Computed values

amorphous Al2O3 with 7.2 OH per nm², reaction Mo(C6H6)2 → Mo(C6H6)* + C6H6 at a full inhibitor layer of aniline (bound by aniline + OH* → C6H6N* + H2O; 4.5 per nm²), less one molecule per cell,, 1.11 nm² cell, gas at 10 Pa; transition-state theory on rev-vdW-DF2//r2SCAN+rVV10 (remark: not checked against measurements; a structure isn't fully relaxed; from a constrained structure, not a true saddle; one patch of a glass that a learned potential made; the constraint may raise the top; the slab has a lower form; with estimated vibrations); log₁₀ of the net reaction rate per surface site (s⁻¹) at 150 °C, side reactions ignored -53.7; log₁₀ of the net reaction rate per surface site (s⁻¹) at 250 °C, side reactions ignored -43.3; log₁₀ of the net reaction rate per surface site (s⁻¹) at 350 °C, side reactions ignored -36.2
hydroxylated monoclinic HfO₂(1̄11) surface (2.3 terminal OH/nm², 2.3 bridging OH/nm²), Cl atom (bonded to Hf of the surface) of reacted SiCl2 (split into ClSi (on Hf and O) and Cl (on Hf)), surface concentration Γ = 0.76 nm⁻²; r2SCAN ΔSCF on r2SCAN+rVV10 geometries (remark: not checked against measurements; other products may be lower); Cl 2p3/2 core-level shift with respect to Si-bound Cl in gaseous SiCl₂ -3.27 eV; Cl 2p3/2 CLS in the initial-state approximation, relative to Cl bonded to Si in isolated SiCl₂ molecules -2.01 eV; final-state contribution to the Cl 2p3/2 core-level shift relative to Cl bonded to Si in gas-phase SiCl₂ -1.26 eV
gaseous CuBr2, name: copper dibromide; CCSD(T)//ωB97X-D3(BJ) (remark: not checked against measurements); electron affinity (vertical) 4.37 eV; electron affinity E(optimized neutral) − E(optimized anion) 4.40 eV; vertical detachment energy (VDE) of the anion 4.55 eV
the reaction CCN* → C2* + N* on Si-terminated CoSi2(111); rev-vdW-DF2 (remark: not checked against measurements; the surface itself rearranges); energy of reaction with all species adsorbed separately 0.78 eV
I2 adsorbed on the Si-terminated (112) surface of tetragonal WSi₂; rev-vdW-DF2 (remark: this method missed its lab check; some starts fell apart, so it may be short-lived); binding energy to the surface (negative if bound) -1.25 eV; formation energy w.r.t. HI(g) + H₂(g) -1.23 eV
silanol-terminated SiO₂ (α-cristobalite, (101) face) with 4.9 single ≡Si–OH sites per nm², S atom (in a molecule with no bond to the surface; bonded to H and C; accepting an H bond from O) of intact adsorbed PhSH, surface concentration Γ = 0.61 nm⁻²; PBEsol ΔSCF on r2SCAN+rVV10 geometries (remark: not checked against measurements); core-level S 2p3/2 binding-energy shift (relative to S bonded to H and C in gaseous PhSH) -0.21 eV
InGaZnO₄ in the amorphous state, O atom (bonded to 1 In, 1 Ga and 1 Zn; to 1 In, 1 Ga and 2 Zn without the defect; 2.38 Å from the defect) at an O vacancy (charge +2; the missing O was bonded to 2 In and 2 Zn; nearest metals Zn at 2.2 Å, In at 2.3 Å, In at 2.4 Å, Zn at 2.5 Å and Zn at 3.4 Å); LAK on r2SCAN geometries (remark: such values missed their lab check; a learned potential made the glass); ¹⁷O quadrupole coupling C_Q (eQV_zz/h) 4.95 MHz
amorphous In-Ga-Zn oxide (In:Ga:Zn = 1:4:1), O atom (bonded to 1 In and 2 Ga; 2.73 Å from the defect) at an O vacancy holding two H (charge 0; as two H on metals; the missing O was bonded to 1 In and 2 Ga; nearest metals Ga at 2.1 Å, Ga at 2.4 Å, In at 2.5 Å, Ga at 2.9 Å and Ga at 3.3 Å); DFT-r2SCAN (remark: not checked against measurements; a learned potential made the glass; with the core hole its sign may differ); initial-state ΔBE(O 1s) vs. the O mean in the defect-free film -0.08 eV; ΔEB(O 1s, initial state) with respect to the same site in the defect-free cell -0.28 eV
amorphous In-Ga-Zn oxide (In:Ga:Zn = 1:1:2), O atom (bonded to 1 In, 1 Ga and 1 Zn; 1.95 Å from the defect) at interstitial H (charge +1; as a hydroxyl; nearest metals Ga at 2.3 Å, Zn at 2.4 Å, Ga at 2.7 Å, Zn at 2.9 Å and Ga at 3.6 Å); DFT-r2SCAN (remark: such values missed their lab check; a learned potential made the glass); ¹⁷O quadrupole coupling C_Q (eQV_zz/h) -3.78 MHz; quadrupolar asymmetry 0.75
bare NiAl(110), tetrakis(dimethylamido)hafnium adsorbed on a full inhibitor layer of aniline (bound by aniline → C6H6N* + ½ H2; 4.3 per nm²), less one molecule per cell,, 0.92 nm² cell; transition-state theory on r2SCAN+rVV10 (remark: not checked against measurements; crowded by its periodic images; with estimated vibrations); Arrhenius activation energy for molecular desorption (250 °C) 0.72 eV; log₁₀ of the Arrhenius prefactor for desorption of the intact molecule, in s⁻¹, at 250 °C 19.1; log10 k_des (k_des in s⁻¹) for desorption of the intact molecule at 150 °C 10.5; log10 k_des (k_des in s⁻¹) for desorption of the intact molecule at 250 °C 12.2
otherwise clean Si(001)-2×1, with one P atom in the nearest like top site that isn't bonded to the site, reaction PH2* → PH* + H* (decomposition of an adsorbed fragment; the group's H moves to a surface Si atom that is two bonds from its site, and its P atom bonds to a surface Si atom that is bonded to its site) at the two atoms of one dimer (Si-PH2 and Si-H), 2.36 nm² cell; RPBE//r2SCAN+rVV10 (remark: not checked against measurements; a bare dimer is flat rather than buckled in some state; its electronic state is in doubt); energy of reaction 0.18 eV
the Ta adatom on Al-terminated D022 Al3Ta(101), ideal cut, lowest-energy termination; DFT-PBEsol (remark: not checked against measurements; its lowest form is Ta on Al's site plus Al adatom; this ideal face wouldn't be stable in equilibrium); effective formation energy E_f,eff at T = 300 °C, referenced to the stoichiometric bulk 0.25 eV
amorphous hydrogenated silicon carbide (a-SiC:H) containing 42 at.% hydrogen (Si₄₀C₄₄H₆₀ model), reaction Si-Si + HF → Si-F + H-Si of one molecule with one Si-Si bond, at one 2.4 Å bond picked as typical, with the attacked Si bonded to 1 H, 1 C and 2 Si, and the leaving Si to 3 C and 1 Si at angles of 89°, 111° and 119° to the bond, with the molecule beside it, before it reacts; r2SCAN+rVV10 (remark: the glass is a bond-switching model); Si(attacked)–Si(leaving) distance 2.41 Å; separation between the Si under attack and the incoming molecule's F 4.40 Å; separation of the migrating hydrogen from the molecule-derived fluorine 0.96 Å; d(Si_leaving–H_transferred) 3.74 Å
gaseous In(C2H5)Cl2; ωB97X-D3(BJ); μ 4.01 D
Si(100)-(2×1), with one F on each dimer atom, one impact of a neutral 50 eV Ar atom, incident along the normal, on a line that passes 1.31 Å from Si 2.5 Å below the top and 0.63 Å from Si 3.9 Å below the top, slab at 0 K, depths below the host's highest atom, negative above it; r2SCAN molecular dynamics (remark: one trajectory, not a mean); lattice kinetic energy of the slab at time 26.2 fs 0.61 eV; lattice kinetic energy of the slab at time 30.5 fs 0.68 eV; lattice kinetic energy of the slab at time 48 fs 12.82 eV; lattice kinetic energy of the slab at time 56 fs 31.71 eV; lattice kinetic energy of the slab at time 221 fs 6.20 eV; lattice kinetic energy of the slab at time 326 fs 7.28 eV
interstitial O solute at the asymmetric 53° boundary with planes (12 -10 -2 3) and (-4 -6 10 13) in hcp Ru, position 2 in the MLIP stability order of 161 sites (most stable = 1), coverage of 0.77 solute atoms per nm²; DFT-r2SCAN (remark: not checked against measurements); energy of segregation from the most favorable bulk Ru site (negative for exothermic segregation) -2.50 eV